diamond cubic Si, complex formed by substitutional nitrogen and the oxygen interstitial, charge state +1
functional: r²SCAN
remark: such values missed their lab check; one k-point can split like atoms by about 0.3 eV; the frozen core may make Si's shifts 10 to 20% too large
Si 2p E_B(defective) − E_B(pristine) in the initial-state picture for an atom 1.2 Å from the defect centre: 1.68 eV
initial-state E_B(defective) − E_B(pristine) for Si 2p, averaged over 2 atoms 2.4 Å from the defect center: 1.54 eV
Si 2p E_B(defective) − E_B(pristine) in the initial-state picture for an atom 2.9 Å from the defect centre: 0.66 eV
Si 2p E_B(defective) − E_B(pristine) in the initial-state picture for an atom 3.1 Å from the defect centre: 1.35 eV
initial-state E_B(defective) − E_B(pristine) for Si 2p, averaged over 2 atoms 3.2 Å from the defect center: 0.28 eV
initial-state E_B(defective) − E_B(pristine) for Si 2p, averaged over 2 atoms 3.4 Å from the defect center: 0.44 eV